Calculations on Sc2TlP (R-3m) with r²SCAN+rVV10 yield an E_form of -1.04 eV/atom.

Calculations on monoclinic Sc8Si7O24(AsO4) (No. 8) with r²SCAN0 yield an E_form of -3.36 eV/atom.